Simulation summary

DFT-r2SCAN predicts that CaAl2Ge2 (P-3m1) has a net spin moment of 0.00 μ_B/atom.
DFT-r2SCAN gives MgZnGe2As4 (P2221) a net spin moment of 0.00 μ_B/atom.
DFT-r2SCAN gives ScTi2B2N2 (P6_3/mmc) a net spin moment of 0.00 μ_B/atom.
DFT-r2SCAN predicts that CsInP (C2/m) has a net spin moment of 0.00 μ_B/atom.